First-principles data

Calculations on Pb<sub>3</sub>(SeO<sub>3</sub>)<sub>2</sub>I<sub>2</sub> (space group C2/c) with HSE06 yield a theoretical band gap of 3.67 eV.
Calculations on YZr<sub>2</sub>N<sub>3</sub> (space group I4/mmm) with LDA yield a volume per atom of 12.3 Å³/atom.
With r2SCAN, we obtain for Zr2N2Te (space group P63/mmc) a volume per atom of 16.8 Å³/atom.
Calculations on Hg<sub>2</sub>GeSe<sub>4</sub> (space group I-4) with r2SCAN+rVV10 yield a ρ of 7.09 g cm⁻³, an energy relative to competing phases of -15 meV/atom and an atomization energy per atom of 2.61 eV atom⁻¹. In experiments on it, the density is 7.241 g/cm³ (low-temperature tetragonal, 150 K, calculated from lattice parameters, X-ray).
Calculations on La<sub>3</sub>In<sub>2</sub>Ga<sub>3</sub>O<sub>12</sub> (space group Ia-3d) with r2SCANh yield a theoretical band gap of 4.38 eV.
With HSE06, we obtain for Ba<sub>2</sub>ZnN<sub>2</sub> (space group I4/mmm) a theoretical min. direct gap of 1.28 eV and a theoretical E<sub>g</sub>^SOC of 1.17 eV.
With r2SCAN, we obtain for Lu3Pt5 (space group P-62m) a volume per atom of 19.2 Å³/atom.
With r2SCAN+rVV10, we obtain for the (001) surface of Mg2Sn2AsP3 (space group C2) a surface energy γ of 0.93 J m⁻².
Calculations on Ni<sub>7</sub>Ge (space group Fm-3m) with r2SCAN, from the Fermi surface yield a mean intraband plasma frequency of 3.91 eV.
With HSE06, we obtain for SnGeS<sub>2</sub> (space group Pmc2<sub>1</sub>) a theoretical min. direct gap of 1.65 eV and a theoretical E<sub>g</sub>^SOC of 1.24 eV.
Calculations on GdAl3 (space group Pm-3m) with r2SCAN yield a ρ of 5.12 g cm⁻³, an energy relative to competing phases of 33 meV/atom, an atomization energy per atom of 4.12 eV atom⁻¹ and a DOS(E<sub>F</sub>) of 0.27 per eV per atom. Experimentally, GdAl3 (P63/mmc) has a density of 4.979 g/cm³ (X-ray density).
With r2SCAN, we obtain for ThCu<sub>4</sub>Zn<sub>2</sub> (space group I4/mmm) a volume per atom of 15.1 Å³/atom.